First-principles data

## α-cristobalite SiO2(101) with 4.9 single silanols per nm², reaction O-Si(nPr)Cl2* + H2O + H2O → O-Si(nPr)Cl(OH)* + HCl + H2O (co-reactant's ligand exchange; following O-H* + Si(nPr)Cl3 → O-Si(nPr)Cl2* + HCl; the grafted Si is bonded to one O of the surface), 1.63 nm² cell
RPBE//r2SCAN+rVV10 results
remark: r2SCAN+rVV10 missed its lab check on barriers; a higher saddle may lie on the way; a lower path may exist
barrier height referenced to the adsorbed state: 0.96 eV
saddle-point energy relative to the separated reactants: 0.49 eV
reverse activation energy from the adsorbed products: 1.01 eV
energetic span δE, max(Ej − Ei) with state j after state i, desorption included: 1.01 eV